At the PET-OMat-S (machine-learned potential) level, ordered In0.25Ga0.25Al0.5N in R-3m (+1% (0001) biaxial strain) shows a total energy per atom referenced to zero strain of 3.266 meV per atom and an average in-plane stress (tensile positive) of 5.234 GPa.

According to BLYP, Sr2Ca2SbBiO in I4mm (-1% strain applied along the [001] axis) has a total energy per atom referenced to zero strain of 0.589 meV per atom and a uniaxial stress σ (positive in tension) of -0.598 GPa.

At the PET-OMat-S (machine-learned potential) level, KCoO2 in P4/nmm (-2% biaxial strain in the (001) plane) (remark: not the ground state) shows a total energy per atom referenced to zero strain of 6.453 meV per atom and an average in-plane stress (tensile positive) of -3.501 GPa.

At the HISS level, dicopper tin trisulfide in Imm2 (-2% (001) biaxial strain) shows a total energy per atom referenced to zero strain of 4.532 meV per atom and an average in-plane stress (tensile positive) of -1.820 GPa.

At the DFT (PBEsol) level, zirconium(IV) oxide in P42/nmc (+3% strain applied along the [100] axis) shows a total energy per atom referenced to zero strain of 6.835 meV per atom and a uniaxial stress σ (positive in tension) of 6.699 GPa.

At the PET-MAD-S 1.6 (machine-learned potential) level, AgBiF4 in I41/amd (+0.8% (001) biaxial strain) shows a total energy per atom referenced to zero strain of 0.756 meV per atom and an average in-plane stress (tensile positive) of 0.998 GPa.

According to DFT (PBEsol), ScTlSnBr6 in P312 (-1.5% strain applied along the [1-100] axis) has a total energy per atom referenced to zero strain of 0.257 meV per atom and a uniaxial stress σ (positive in tension) of -0.155 GPa.

At the TM level, ScGaN2 in R-3m (-1% uniaxial strain along [0001]) shows a total energy per atom referenced to zero strain of 1.491 meV per atom and a uniaxial stress σ (positive in tension) of -3.965 GPa.

At the PET-OMat-S (machine-learned potential) level, ordered Cs2CaTe1.5S0.5 in Cm (+4.5% shear, axes [001] and [010]) shows a total energy per atom referenced to zero strain of 0.896 meV per atom and a τ of 0.171 GPa.

At the PET-OMAD-S (machine-learned potential) level, ordered In0.5Ga0.5P0.25As0.75 in P3m1 (+3.6% strain along [0001], no Poisson relaxation) shows a total energy per atom referenced to zero strain of 12.23 meV per atom and a uniaxial stress σ (positive in tension) of 4.204 GPa.

According to DFT (PBEsol), tetragonal SiS2 in I-42d (-0.8% biaxial strain in the (110) plane) has a total energy per atom referenced to zero strain of 0.540 meV per atom and an average in-plane stress (tensile positive) of -0.447 GPa.

According to LAK, ordered ZnS0.5Se0.5 in P-4m2 (+1.6% (001) biaxial strain) has a total energy per atom referenced to zero strain of 1.931 meV per atom and an average in-plane stress (tensile positive) of 0.922 GPa.

At the PET-OMat-S (machine-learned potential) level, V5Ni in P2/m (+1.5% biaxial strain in the (001) plane, other dimensions held) shows a total energy per atom referenced to zero strain of 6.962 meV per atom and an average in-plane stress (tensile positive) of 5.590 GPa.

At the MS-B86bl level, t-hafnium(IV) oxide (+3.6% shear, axes [001] and [110]) shows a total energy per atom referenced to zero strain of -0.211 meV per atom and a τ of -0.078 GPa.

According to rVV10, LaIBr2 in Cmc21 (+2% strain applied along the [100] axis) has a total energy per atom referenced to zero strain of 1.875 meV per atom and a uniaxial stress σ (positive in tension) of 0.859 GPa.

According to MACE-MPA-0 (machine-learned potential), BaPbBO3Br in P3 (+1.2% (0001) biaxial strain) has a total energy per atom referenced to zero strain of 1.704 meV per atom and an average in-plane stress (tensile positive) of 0.899 GPa.

At the vdW-DF2 level, Cu2ZnSnS4 in I-4 (-1.5% uniaxial strain along [001]) shows a total energy per atom referenced to zero strain of 0.696 meV per atom and a uniaxial stress σ (positive in tension) of -0.628 GPa.

At the PET-MAD-S 1.6 (machine-learned potential) level, wurtzite-derived Mg2PN3 (+2% (100) biaxial strain) shows a total energy per atom referenced to zero strain of 7.657 meV per atom and an average in-plane stress (tensile positive) of 5.669 GPa.

According to rVV10, 2H-tungsten(IV) selenide (+6.75% shear, axes [1-100] and [11-20]) has a total energy per atom referenced to zero strain of 20.99 meV per atom and a τ of 4.633 GPa.

At the DFT (PBEsol) level, Rb2SeBr4 in I4/mmm (+1% biaxial strain in the (110) plane) shows a total energy per atom referenced to zero strain of 0.422 meV per atom and an average in-plane stress (tensile positive) of 0.178 GPa.

According to MS0, NiAs-type magnesium selenide in P63/mmc (+1.5% biaxial (0001) strain at constant perpendicular cell length) has a total energy per atom referenced to zero strain of 4.473 meV per atom and an average in-plane stress (tensile positive) of 2.365 GPa.

According to PET-OMat-S (machine-learned potential), Fe5Al4Si in P4/mmm (+1.5% (110) biaxial strain) has a total energy per atom referenced to zero strain of 5.527 meV per atom and an average in-plane stress (tensile positive) of 4.898 GPa.

At the DFT (r2SCAN) level, ordered Sn0.125Ge0.125Si0.75 in P-42m (+2.4% (001) biaxial strain) shows a total energy per atom referenced to zero strain of 11.95 meV per atom and an average in-plane stress (tensile positive) of 3.536 GPa.

According to PET-MAD-S 1.6 (machine-learned potential), B2AsSb in R3m (+3% uniaxial strain along [1-100], other dimensions held) has a total energy per atom referenced to zero strain of 10.15 meV per atom and a uniaxial stress σ (positive in tension) of 6.864 GPa.